First-principles data

1. Zr3Se (Cmcm): r2SCAN-L density of states within about 0.2 eV of the Fermi level 0.596 states/eV per atom
2. rhombohedral Cd2AlBiO6 (R3, no. 146): hybrid DFT (HSE06) energy of formation -1.46 eV per atom